Computed values

Within r2SCAN, magnesium manganese tantalum nitride (Mg4MnTaN6) [Cm, No. 8] is found to have a density of 4.63 g/cm^3, a decomposition energy (negative if stable) of 101 meV atom⁻¹ and an atomisation energy per atom of 4.87 eV/atom.
Within r2SCAN, Sc4TaC3SBr [R3m, No. 160] is found to have a fraction of the Wulff shape covered by the predominant {hkl} family of 61 %, an elongation of the Wulff shape of 1, an ECS sphericity of 0.73 and a formation energy of a 5-nanometer particle of -1.124 eV/atom.
Ag3Si4H4I3 [P-1, No. 2] was studied in HSE06, where its calculated Eg (direct) equals 2.32 eV.
A neutral N vacancy in sodium hafnium nitride (NaHf2N3) [P-3m1, No. 164] (N-rich) was studied in r2SCAN, where its formation energy equals 4.46 eV.